DFT results

| crystal | space group | system | method | remark | result | experimental value |
|---|---|---|---|---|---|---|
| monoclinic ordered Sc$_{0.5}$Ga$_{0.125}$Al$_{0.375}$N | #6 | -2% [100] uniaxial strain | DFT-PBEsol | - | hole effective mass (harmonic mean over directions) 0.293 mₑ; strain energy 5.430 meV atom⁻¹; axial stress under uniaxial loading (tensile positive) -8.675 GPa | - |
| orthorhombic ordered Ba$_{0.5}$Sr$_{0.5}$ZrO$_3$ | #38 | - | DFT-PBE | - | hole effective mass (harmonic mean over directions) 1.311 mₑ | - |
| rhombohedral ordered Cd$_{0.5}$Zn$_{0.5}$SnO$_3$ | #146 | - | DFT-PBEsol | - | hole effective mass (harmonic mean over directions) 2.500 mₑ | - |
| trigonal ordered CdSe$_{0.25}$Te$_{0.75}$ | #156 | under biaxial strain of +1% in the (0001) plane | DFT-r2SCAN | - | hole effective mass (harmonic mean over directions) 0.236 mₑ; strain energy 1.183 meV atom⁻¹; mean in-plane stress σ$_∥$ (positive = tensile) 0.700 GPa | - |
| tetragonal ordered Sn$_{0.1}$Si$_{0.4}$Ge$_{0.5}$ | #82 | -1% [001] uniaxial strain | GLLB-SC | - | hole effective mass (harmonic mean over directions) 0.172 mₑ | - |
| BaSrTi2O6 | Cm | +4.5% shear strain between [100] and [010] | optB86b-vdW | - | hole effective mass (harmonic mean over directions) 1.244 mₑ | - |
| monoclinic ordered Al$_{0.5}$Ga$_{1.5}$O$_3$ | #8 | under biaxial strain of -1% in the (010) plane | DFT-PBEsol | doubtful | hole effective mass (harmonic mean over directions) 0.887 mₑ | - |
| YSc3Al2N6 | C2 | -1% biaxial strain in the (001) plane | DFT-r2SCAN | - | hole effective mass (harmonic mean over directions) 0.431 mₑ; strain energy 3.536 meV atom⁻¹; mean in-plane stress σ$_∥$ (positive = tensile) -5.237 GPa | - |
| alpha-ZrNBr | - | - | rVV10 | - | hole effective mass (harmonic mean over directions) 0.736 mₑ | - |
| Bi$_5$SbTe$_9$ | - | two-dimensional crystal, biaxial in-plane strain ε = -1% | PBEsol+D3(BJ) | - | hole effective mass (harmonic mean over directions) 0.848 mₑ | - |
| ZrMo2O8 | - | sheet | DFT-r2SCAN | doubtful | hole effective mass (harmonic mean over directions) 6.022 mₑ | - |
| monoclinic ordered Hf$_{0.5}$Ti$_{0.5}$O$_2$ | #7 | - | rSCAN | - | hole effective mass (harmonic mean over directions) 1.293 mₑ | - |
| tetragonal ordered Ba$_{0.5}$Sr$_{0.5}$HfO$_3$ | #123 | under biaxial strain of -2% in the (100) plane | DFT-PBEsol | doubtful | hole effective mass (harmonic mean over directions) 1.176 mₑ | - |
| rhombohedral GaTlZnO$_4$ | #160 | +2% axial strain along [11$\bar{2}$0] at fixed cross-section | DFT-PBE | doubtful: the gap is so narrow that the bands may be inverted | hole effective mass (harmonic mean over directions) 2.001 mₑ | - |
| TiO$_2$(B) | - | under biaxial strain of -1.2% in the (010) plane | DFT-PBEsol | doubtful | hole effective mass (harmonic mean over directions) 3.572 mₑ | unstrained TiO2 (anatase, I41/amd): hole mass 0.8 m_e |
| rhombohedral PbGeSTe | #160 | - | revTPSS | - | hole effective mass (harmonic mean over directions) 0.144 mₑ | - |
| orthorhombic ZrK$_2$O$_3$ | #62 | +6.75% shear deformation between [001] and [010] | DFT-PBEsol | - | hole effective mass (harmonic mean over directions) 2.355 mₑ; strain energy 4.901 meV atom⁻¹; shear component of the stress tensor 1.304 GPa | - |
| Bi6Se2Te7 | C2/m | - | r2SCAN+D3(BJ) | - | hole effective mass (harmonic mean over directions) 0.204 mₑ | - |
| trigonal Zn$_4$CdMgO$_6$ | #156 | - | DFT-PBE | - | hole effective mass (harmonic mean over directions) 0.627 mₑ | - |
| Al4Te2SeS | P3m1 | -1% uniaxial strain along [1-100] | GLLB-SC | - | hole effective mass (harmonic mean over directions) 0.345 mₑ | - |
| cubic CSi$_5$N$_8$ | #216 | - | WC | doubtful | hole effective mass (harmonic mean over directions) 0.716 mₑ | - |
| monoclinic CuP$_2$ | #14 | +2.4% [010] uniaxial strain | DFT-r2SCAN | - | hole effective mass (harmonic mean over directions) 0.412 mₑ; strain energy 3.692 meV atom⁻¹; axial stress under uniaxial loading (tensile positive) 3.096 GPa | - |
| Sn5Ge3O8 | P4mm | P4mm order with 50% unlike pairs | optB86b-vdW | - | hole effective mass (harmonic mean over directions) 2.572 mₑ | - |
| tetragonal GaKF$_4$ | #140 | - | PBEsol+D3(BJ) | doubtful | hole effective mass (harmonic mean over directions) 6.835 mₑ | - |
| monoclinic ordered Mg$_{0.25}$Cd$_{0.5}$Zn$_{0.25}$O | #6 | - | PBE+D4 | - | hole effective mass (harmonic mean over directions) 0.399 mₑ | - |
| monoclinic Al$_2$Ga$_2$GeO$_8$ | #12 | +0.5% [010] uniaxial strain | DFT-PBEsol | - | hole effective mass (harmonic mean over directions) 2.803 mₑ; strain energy 0.316 meV atom⁻¹; axial stress under uniaxial loading (tensile positive) 1.597 GPa | - |
| rhombohedral Sr$_6$Li$_2$SbAsO$_{12}$ | #148 | under biaxial strain of -0.8% in the (11$\bar{2}$0) plane | DFT-PBEsol | doubtful | hole effective mass (harmonic mean over directions) 1.984 mₑ | - |
| HfZrS4 | P2/m | +1% biaxial strain in the (100) plane | DFT-PBEsol | - | hole effective mass (harmonic mean over directions) 0.627 mₑ | - |
| rutile ZnF$_2$ | - | +1.6% [100] uniaxial strain | mBJ | - | hole effective mass (harmonic mean over directions) 2.721 mₑ | - |
| monoclinic AlScGa$_4$N$_6$ | #8 | -3.6% [001] uniaxial strain | DFT-r2SCAN | - | hole effective mass (harmonic mean over directions) 0.828 mₑ; strain energy 10.80 meV atom⁻¹; axial stress under uniaxial loading (tensile positive) -7.998 GPa | - |
| tetragonal HfCuLi$_2$NaSe$_4$ | #111 | - | DFT-r2SCAN | doubtful | hole effective mass (harmonic mean over directions) 1.944 mₑ | - |
| orthorhombic InAsO$_4$ | #65 | - | DFT-r2SCAN | - | hole effective mass (harmonic mean over directions) 1.510 mₑ | - |